PBEsol predicts that ScPd2Ga4 in R-3m has a lowest optical phonon at the zone centre (negative if imaginary) of 74.98 cm⁻¹.
HISS predicts that Hf3Ga2 in P4/mbm ((001)-plane biaxial strain: +1%) has a density of states within about 0.2 eV of the Fermi level of 0.738 states/eV per atom, an energy relative to the unstrained cell of 0.918 meV/atom and a mean in-plane stress, positive in tension of 0.062 GPa.
HISS gives Ba2Li6In in P-3m1 (+3% axial strain in the [0001] direction) (remark: doubtful: the k-mesh, or the interpolation on it, may be too coarse) a density of states within about 0.2 eV of the Fermi level of 0.402 states/eV per atom, an energy relative to the unstrained cell of 1.025 meV/atom and a uniaxial stress, positive in tension of 0.526 GPa.
HSE06 predicts that Ni4CuSn2Sb in I4/mmm (remark: doubtful: the k-mesh, or the interpolation on it, may be too coarse) has a density of states within about 0.2 eV of the Fermi level of 0.404 states/eV per atom.
PBEsol predicts that Cd2Si2PAs3 in Cm (P1 site ordering, fraction of unlike pairs = 50%) has a density of states within about 0.4 eV of the Fermi level of 0.125 states/eV per atom and an energy relative to the C2 order of 85.64 meV/atom.
BEEF-vdW predicts that Co4ZnAl3 in P4/mmm has a density of states within about 0.2 eV of the Fermi level of 0.341 states/eV per atom.
r2SCAN predicts that RhNi2Cu2Al5 in P4mm has a volume of 12.5 Å³ per atom.
PBEsol gives NaBaOH in P4/nmm a mean electron mass of 0.52 electron masses.
r2SCAN gives MnZn4Cd2 in I4/mmm (remark: not the ground state) a bulk modulus of 67 GPa.
HSE06 gives MnCr2SiSe6 in R3 (-1% biaxial strain in the (0001) plane) a volume of 20.3 Å³ per atom.
r2SCAN gives Y3Ag2Al7 in R-3m a density of states within about 0.4 eV of the Fermi level of 0.341 states/eV per atom.
LDA predicts that TiNbSi4 in F222 has a density of states within about 0.2 eV of the Fermi level of 0.264 states/eV per atom.
r2SCAN predicts that Pt4Cu2InGa in I4/mmm (remark: doubtful: two programs disagree under PBEsol) has a refractive index at 193 nm of 1.852.
r2SCAN predicts that Li3NpS4 in Pmmm has a net moment of 0.25 μB per atom.
LDA gives BeHgCdS3 in Imm2 (remark: doubtful: it includes the strain energy of another functional's geometry) an energy of formation of -0.61 eV per atom.
SevenNet-l3i5 (machine-learned potential) gives W3RuN4 in Fmm2 a volume of 10.5 Å³ per atom.
MACE-MPA-0 (machine-learned potential) gives Zr2PdLi3Al2 in P3m1 a bulk modulus of 46 GPa.
PBEsol predicts that ZrNbAl6 in Amm2 has a density of states within about 0.4 eV of the Fermi level of 0.525 states/eV per atom.
B1WC gives potassium pentaselenide (K2Se5) in C2/m a volume of 27.9 Å³ per atom.
PBEsol predicts that Hg5ZnSe5Te in P3 has a volume of 28.6 Å³ per atom.
PET-OMat-S (machine-learned potential) predicts that WNi3 in Pm-3n has a lowest optical phonon at the zone centre (negative if imaginary) of 99.77 cm⁻¹.
PBEsol gives IrCoCu2Al6 in P3m1 an energy of formation of -0.49 eV per atom.
SevenNet-0 (machine-learned potential) predicts that Co3Cu2Ni in C2/m (remark: without LO-TO splitting) has a top optical phonon of 266 cm⁻¹.
HSE06+D3 predicts that C13H12N2O2 in P-1 (+2.4% biaxial strain in the (001) plane) (remark: doubtful: a label or description may not fit the structure that was computed) has a longest distance from C to its first shell of neighbours of 1.517 Å.